DFT results

compound	case	theory	remark	result
non-crystalline SiO2 with 4.1 surface OH groups per square nanometer	reaction O-H* + RuO4 → O-RuO3(OH)* at a full inhibitor layer of acetic acid (bound by AcOH + OH* → C2H3O2* + H2O; 3.4 per nm²), 1.45 nm² cell	r²SCAN+rVV10	not checked against measurements; one patch of a glass that a learned potential made; the slab has a lower form	transition-state energy (relative to the separated reactants) 1.18 eV; activation barrier (from the adsorbed state) 1.78 eV; shift of the transition-state energy by the inhibitor (inhibited less uninhibited surface, each at its best site) 0.55 eV; reaction energy (from the separated reactants to the adsorbed products) 0.99 eV
bare (111) face of copper	reaction [C2H3O2]* + HfCl4 → Cl* + [C2H3O2]HfCl3* at a full inhibitor layer of acetic acid (bound by AcOH → C2H3O2* + ½ H2; 6.7 per nm²), less one molecule per cell,, 1.48 nm² cell	r²SCAN+rVV10	not checked against measurements; a higher saddle may lie on the way; from a constrained structure, not a true saddle	transition-state energy (relative to the separated reactants) -1.74 eV; activation barrier (from the adsorbed state) 0.54 eV
amorphous Si3N4 film surface with NH2 and NH site densities of 4.3 and 4.3 nm⁻², respectively	reaction RuO4 → RuO4* (in which the surface's Si-N bond parts) at a full inhibitor layer of acetic acid (bound by AcOH + NH2* → C2H3O2* + NH3; 4.3 per nm²), less one molecule per cell,, 1.16 nm² cell	rev-vdW-DF2//r²SCAN+rVV10	not checked against measurements; from a constrained structure, not a true saddle; its edge-sharing tetrahedra may be unusually reactive; one patch of a glass that a learned potential made; other bonds change too; the slab has a lower form; the true top may be higher	transition-state energy (relative to the separated reactants) 1.29 eV; activation barrier (from the adsorbed state) 1.85 eV; shift of the transition-state energy by the inhibitor (inhibited less uninhibited surface, each at its best site) 0.96 eV
non-crystalline Al2O3 with 7.2 surface OH groups per square nanometer	reaction O-H* + Mo(NtBu)2(NMe2)2 → O-Mo(NtBu)2(NMe2)* + HNMe2 (Mo(NtBu)2(NMe2)2 = bis(tert-butylimido)bis(dimethylamido)molybdenum) at a full inhibitor layer of (dimethylamino)trimethylsilane (bound by SiMe3(NMe2) + H* → SiC3H9* + C2H7N; 2.7 per nm²), less one molecule per cell,, 1.11 nm² cell	ωB97M-V//r²SCAN+rVV10	not checked against measurements; from a constrained structure, not a true saddle; one patch of a glass that a learned potential made; the slab has a lower form; the true top may be higher	transition-state energy (relative to the separated reactants) -0.51 eV; shift of the transition-state energy by the inhibitor (inhibited less uninhibited surface, each at its best site) 0.74 eV